Simulation summary

r2SCAN run on VCl3 (R-3), sheet, 2 layers finished: electron affinity = 5.98 eV
r2SCAN run on Rb₂Sb₂Al₂O₇ (P3̄m1, trigonal), (101̄0) slab, 14.8 Å thick film finished: electron affinity = 3.95 eV